Simulation summary

Zn adatom overlayer on Ni(111), surface cell area 0.85 nm² / rev-vdW-DF2 (remark: not checked against measurements; lies above a mixture of thinner and denser layers in rev-vdW-DF2) / average chemisorption or physisorption energy per adsorbate at 4.7 per nm², negative if bound: -1.55 eV / average chemisorption or physisorption energy per adsorbate at 7.1 per nm², negative if bound: -1.62 eV / average chemisorption or physisorption energy per adsorbate at 9.4 per nm², negative if bound: -1.63 eV
adlayer of iPr-dad on Ni-terminated δ-Ni2Si(100) (axes b < a < c), 1.57 nm² cell, iPr-dad: 1,4-diisopropyl-1,4-diazabutadiene / rev-vdW-DF2 (remark: not checked against measurements) / average chemisorption or physisorption energy per adsorbate at 0.6 per nm², negative if bound: -2.68 eV / average chemisorption or physisorption energy per adsorbate at 1.3 per nm², negative if bound: -2.64 eV / average chemisorption or physisorption energy per adsorbate at 2.5 per nm², negative if bound: -1.41 eV
PF$_3$ adsorbed on Ru(0001), surface cell area 1.02 nm² / RPBE//rev-vdW-DF2 / average chemisorption or physisorption energy per adsorbate at 6.9 per nm², negative if bound: 0.01 eV
overlayer of NO on Si-terminated TiSi(210) (b < c < a setting), surface cell area 0.97 nm² / rev-vdW-DF2 (remark: not checked against measurements; at best metastable in rev-vdW-DF2) / average chemisorption or physisorption energy per adsorbate at 5.1 per nm², negative if bound: -2.96 eV / average chemisorption or physisorption energy per adsorbate at 6.2 per nm², negative if bound: -2.80 eV
AlF adsorbed on Al/Ir-terminated IrAl(110), surface cell area 1.02 nm² / RPBE//rev-vdW-DF2 (remark: not checked against measurements; the surface itself rearranges) / average chemisorption or physisorption energy per adsorbate at 13.7 per nm², negative if bound: -1.73 eV
overlayer of PF$_3$ on the Si-terminated hexagonal MoSi$_2$(10$\bar{1}$1) surface, surface cell area 1.07 nm² / RPBE//rev-vdW-DF2 (remark: not checked against measurements) / average chemisorption or physisorption energy per adsorbate at 0.9 per nm², negative if bound: -0.39 eV / average chemisorption or physisorption energy per adsorbate at 1.9 per nm², negative if bound: -0.31 eV / average chemisorption or physisorption energy per adsorbate at 2.8 per nm², negative if bound: -0.13 eV
adsorbed 1,5-COD layer on Rh(111), 1.01 nm² cell, cod: 1,5-cyclooctadiene / RPBE//rev-vdW-DF2 (remark: not checked against measurements; at best metastable in rev-vdW-DF2; a forced packing, past saturation) / average chemisorption or physisorption energy per adsorbate at 5.0 per nm², negative if bound: 3.89 eV
1,3-cyclohexadiene on Ir(111), 1.03 nm² cell, chd: 1,3-cyclohexadiene / rev-vdW-DF2 (remark: not checked against measurements; at best metastable in rev-vdW-DF2; a forced packing, past saturation) / average chemisorption or physisorption energy per adsorbate at 3.9 per nm², negative if bound: -1.29 eV
CH$_3$ adsorbed on Co/Si-terminated CoSi$_2$(110), surface cell area 1.21 nm² / RPBE//rev-vdW-DF2 (remark: not checked against measurements; a forced packing, past saturation) / average chemisorption or physisorption energy per adsorbate at 13.2 per nm², negative if bound: -0.61 eV
CH$_3$ adsorbed on Cu(111), surface cell area 0.9 nm² / rev-vdW-DF2 (remark: a forced packing, past saturation) / average chemisorption or physisorption energy per adsorbate at 12.2 per nm², negative if bound: -0.87 eV
NO adsorbed on Mo(321), surface cell area 1.11 nm² / RPBE//rev-vdW-DF2 (remark: the surface itself rearranges) / average chemisorption or physisorption energy per adsorbate at 11.7 per nm², negative if bound: -2.42 eV
NH$_3$ adsorbed on Hf/N-terminated HfN(100), surface cell area 1.03 nm² / RPBE//rev-vdW-DF2 (remark: not checked against measurements; the program warned about an electronic state) / average chemisorption or physisorption energy per adsorbate at 6.8 per nm², negative if bound: -0.47 eV / average chemisorption or physisorption energy per adsorbate at 7.8 per nm², negative if bound: -0.41 eV / average chemisorption or physisorption energy per adsorbate at 8.8 per nm², negative if bound: -0.31 eV / average chemisorption or physisorption energy per adsorbate at 9.7 per nm², negative if bound: -0.18 eV
CO adsorbed on W(110), surface cell area 1.14 nm² / RPBE//rev-vdW-DF2 / average chemisorption or physisorption energy per adsorbate at 0.9 per nm², negative if bound: -1.52 eV / average chemisorption or physisorption energy per adsorbate at 3.5 per nm², negative if bound: -1.52 eV / average chemisorption or physisorption energy per adsorbate at 5.3 per nm², negative if bound: -1.52 eV / average chemisorption or physisorption energy per adsorbate at 7.0 per nm², negative if bound: -1.50 eV / average chemisorption or physisorption energy per adsorbate at 8.8 per nm², negative if bound: -1.48 eV / average chemisorption or physisorption energy per adsorbate at 10.5 per nm², negative if bound: -1.45 eV
NO adsorbed on Al/Rh-terminated RhAl(110), surface cell area 1.01 nm² / optB88-vdW//rev-vdW-DF2 (remark: not checked against measurements) / average chemisorption or physisorption energy per adsorbate at 1.0 per nm², negative if bound: -1.64 eV / average chemisorption or physisorption energy per adsorbate at 4.0 per nm², negative if bound: -1.56 eV / average chemisorption or physisorption energy per adsorbate at 5.9 per nm², negative if bound: -1.54 eV / average chemisorption or physisorption energy per adsorbate at 7.9 per nm², negative if bound: -1.55 eV / average chemisorption or physisorption energy per adsorbate at 11.9 per nm², negative if bound: -1.41 eV / average chemisorption or physisorption energy per adsorbate at 13.8 per nm², negative if bound: -1.25 eV
C$_6$H$_6$/Mo$_3$Si(110) adlayer system with Si termination, surface cell area 2.03 nm² / RPBE//rev-vdW-DF2 (remark: not checked against measurements) / average chemisorption or physisorption energy per adsorbate at 3.4 per nm², negative if bound: 0.36 eV
an adlayer of dmbd on Ru/Si-terminated CsCl-type RuSi(110), 0.97 nm² cell, dmbd: 2,3-dimethylbutadiene / r2SCAN+rVV10//rev-vdW-DF2 (remark: not checked against measurements) / average chemisorption or physisorption energy per adsorbate at 1.0 per nm², negative if bound: -1.64 eV / average chemisorption or physisorption energy per adsorbate at 2.1 per nm², negative if bound: -1.19 eV / average chemisorption or physisorption energy per adsorbate at 3.1 per nm², negative if bound: -0.80 eV
CO* adlayer on β-Mo$_2$N(001) (Mo/N termination), surface cell area 1.08 nm² / optB88-vdW//rev-vdW-DF2 (remark: not checked against measurements; a forced packing, past saturation) / average chemisorption or physisorption energy per adsorbate at 15.7 per nm², negative if bound: -0.94 eV
CH$_3$ adsorbed on N/Ti-terminated TiN(100), surface cell area 1.07 nm² / RPBE//rev-vdW-DF2 (remark: not checked against measurements; the surface itself rearranges; a forced packing, past saturation) / average chemisorption or physisorption energy per adsorbate at 11.2 per nm², negative if bound: -0.48 eV / average chemisorption or physisorption energy per adsorbate at 12.1 per nm², negative if bound: 0.09 eV
NH$_3$* on Si-terminated IrSi(011) (axis setting b < a < c), surface cell area 1.57 nm² / RPBE//rev-vdW-DF2 (remark: not checked against measurements) / average chemisorption or physisorption energy per adsorbate at 0.6 per nm², negative if bound: -0.83 eV / average chemisorption or physisorption energy per adsorbate at 2.5 per nm², negative if bound: -0.65 eV / average chemisorption or physisorption energy per adsorbate at 3.8 per nm², negative if bound: -0.43 eV
an adlayer of PF3 on Si-terminated Mo5Si3(110), 1.01 nm² cell / r2SCAN+rVV10//rev-vdW-DF2 (remark: not checked against measurements; at best metastable in rev-vdW-DF2; a forced packing, past saturation) / average chemisorption or physisorption energy per adsorbate at 6.0 per nm², negative if bound: -0.69 eV
an adlayer of tmeda on Co(0001), 1.33 nm² cell, tmeda: tetramethylethylenediamine / RPBE//rev-vdW-DF2 (remark: not checked against measurements) / average chemisorption or physisorption energy per adsorbate at 0.8 per nm², negative if bound: 0.47 eV / average chemisorption or physisorption energy per adsorbate at 1.5 per nm², negative if bound: 0.57 eV / average chemisorption or physisorption energy per adsorbate at 2.3 per nm², negative if bound: 0.63 eV / average chemisorption or physisorption energy per adsorbate at 3.0 per nm², negative if bound: 0.60 eV
CH$_3$ overlayer on tetragonal WSi$_2$(112) with Si termination, surface cell area 1.24 nm² / optB88-vdW//rev-vdW-DF2 (remark: not checked against measurements; the surface itself rearranges) / average chemisorption or physisorption energy per adsorbate at 6.4 per nm², negative if bound: -2.47 eV / average chemisorption or physisorption energy per adsorbate at 8.0 per nm², negative if bound: -2.27 eV / average chemisorption or physisorption energy per adsorbate at 9.6 per nm², negative if bound: -2.10 eV
NH$_3$ adsorbed on Al-terminated θ-CuAl$_2$(001), surface cell area 1.46 nm² / r2SCAN+rVV10//rev-vdW-DF2 (remark: not checked against measurements; at best metastable in rev-vdW-DF2; the program warned about an electronic state) / average chemisorption or physisorption energy per adsorbate at 6.8 per nm², negative if bound: -0.57 eV
CO adlayer on the Sc/Si-terminated ScSi(010) surface (c < a < b), surface cell area 1.16 nm² / r2SCAN+rVV10//rev-vdW-DF2 (remark: not checked against measurements) / average chemisorption or physisorption energy per adsorbate at 0.9 per nm², negative if bound: -1.74 eV / average chemisorption or physisorption energy per adsorbate at 3.4 per nm², negative if bound: -1.76 eV / average chemisorption or physisorption energy per adsorbate at 4.3 per nm², negative if bound: -1.58 eV / average chemisorption or physisorption energy per adsorbate at 5.2 per nm², negative if bound: -1.48 eV / average chemisorption or physisorption energy per adsorbate at 6.9 per nm², negative if bound: -1.35 eV / average chemisorption or physisorption energy per adsorbate at 8.6 per nm², negative if bound: -1.22 eV
NO/TaSi$_2$(10$\bar{1}$2) adlayer system with Si termination, surface cell area 1.53 nm² / RPBE//rev-vdW-DF2 (remark: not checked against measurements; the surface itself rearranges; at best metastable in rev-vdW-DF2) / average chemisorption or physisorption energy per adsorbate at 5.2 per nm², negative if bound: -1.74 eV / average chemisorption or physisorption energy per adsorbate at 6.5 per nm², negative if bound: -1.68 eV / average chemisorption or physisorption energy per adsorbate at 9.2 per nm², negative if bound: -1.40 eV
NO/RuAl(100) adlayer system with Al termination, surface cell area 1.07 nm² / r2SCAN+rVV10//rev-vdW-DF2 (remark: not checked against measurements; the surface itself rearranges; at best metastable in rev-vdW-DF2; the program warned about an electronic state) / average chemisorption or physisorption energy per adsorbate at 12.1 per nm², negative if bound: -2.38 eV
adlayer of C$_2$H$_4$ on silicon-terminated RhSi (011) of MnP prototype (lattice constants b < a < c), surface cell area 1.58 nm² / rev-vdW-DF2 (remark: not checked against measurements; the surface itself rearranges; at best metastable in rev-vdW-DF2; a forced packing, past saturation) / average chemisorption or physisorption energy per adsorbate at 6.9 per nm², negative if bound: -0.25 eV
NH$_3$ adsorbed on Ni/Si-terminated NiSi(111), surface cell area 1.16 nm² / optB88-vdW//rev-vdW-DF2 (remark: not checked against measurements; at best metastable in rev-vdW-DF2) / average chemisorption or physisorption energy per adsorbate at 3.5 per nm², negative if bound: -0.72 eV / average chemisorption or physisorption energy per adsorbate at 4.3 per nm², negative if bound: -0.58 eV / average chemisorption or physisorption energy per adsorbate at 5.2 per nm², negative if bound: -0.46 eV
an adlayer of NH3 on Si-terminated HfSi(210) (axes b < c < a), 1.07 nm² cell / optB88-vdW//rev-vdW-DF2 (remark: not checked against measurements) / average chemisorption or physisorption energy per adsorbate at 0.9 per nm², negative if bound: -1.32 eV / average chemisorption or physisorption energy per adsorbate at 1.9 per nm², negative if bound: -1.26 eV / average chemisorption or physisorption energy per adsorbate at 2.8 per nm², negative if bound: -1.19 eV / average chemisorption or physisorption energy per adsorbate at 3.7 per nm², negative if bound: -1.14 eV / average chemisorption or physisorption energy per adsorbate at 4.7 per nm², negative if bound: -1.00 eV / average chemisorption or physisorption energy per adsorbate at 5.6 per nm², negative if bound: -0.89 eV
AlCl adsorbed on Al/Ni-terminated NiAl(110), surface cell area 0.94 nm² / rev-vdW-DF2 (remark: not checked against measurements; a forced packing, past saturation) / average chemisorption or physisorption energy per adsorbate at 12.8 per nm², negative if bound: -1.50 eV
an adlayer of C6H6 on Al-terminated Al3Ti(110), 1.87 nm² cell / optB88-vdW//rev-vdW-DF2 (remark: not checked against measurements) / average chemisorption or physisorption energy per adsorbate at 0.5 per nm², negative if bound: -0.59 eV / average chemisorption or physisorption energy per adsorbate at 1.1 per nm², negative if bound: -0.60 eV / average chemisorption or physisorption energy per adsorbate at 1.6 per nm², negative if bound: -0.61 eV / average chemisorption or physisorption energy per adsorbate at 2.1 per nm², negative if bound: -0.62 eV
an adlayer of C6H6 on Al-terminated γ-TiAl(110), 1.83 nm² cell / rev-vdW-DF2 (remark: not checked against measurements; at best metastable in rev-vdW-DF2; a forced packing, past saturation; the program warned about an electronic state) / average chemisorption or physisorption energy per adsorbate at 4.4 per nm², negative if bound: 1.40 eV